DFT results

We ran HSE06+D3 on a sheet of PtSSe [#8] (1 layer) and found that its energy of cleavage is 0.34 J m⁻². When a sheet of Bi2Sb4S4Te5 [#8] (2 layers) is calculated with PET-MAD-S 1.6+D3(BJ) (machine-learned potential), the energy of cleavage is 0.32 J m⁻². When a sheet of NaAlP2Se6 [#5] (2 layers) is calculated with MACE-MPA-0+D3(BJ) (machine-learned potential), the energy of cleavage is 0.29 J m⁻². When a sheet of ZrSn2S6 [#162] (3 layers) is calculated with rVV10, the energy of cleavage is 0.34 J m⁻². When a sheet of HgI2 [I41/amd] (2 layers) is calculated with rVV10, the energy of cleavage is 0.36 J m⁻². When a sheet of ordered MoSe0.5Te1.5 [#10] (2 layers) is calculated with r²SCAN+rVV10, the energy of cleavage is 0.38 J m⁻². We ran HSE06+D3 on a sheet of CuI [P-3m1] (3 layers) and found that its energy of cleavage is 0.19 J m⁻². We ran r²SCAN+D3(BJ) on a sheet of TaMo2S3Se3 [#8] (1 layer) and found that its energy of cleavage is 0.48 J m⁻². We ran rVV10 on a sheet of ZrW2O8 [P-3m1] (2 layers) and found that its energy of cleavage is 0.56 J m⁻². When a sheet of AlSiTe [#166] (1 layer) is calculated with LDA+SOC, the energy of cleavage is 0.15 J m⁻². We ran HSE06+D3 on a sheet of HfSn4SSe9 [#8] (1 layer) and found that its energy of cleavage is 0.22 J m⁻². We ran PET-OMat-S+D3(BJ) (machine-learned potential) on a sheet of Cu2SnCl6 [#148] (2 layers) and found that its energy of cleavage is 0.29 J m⁻².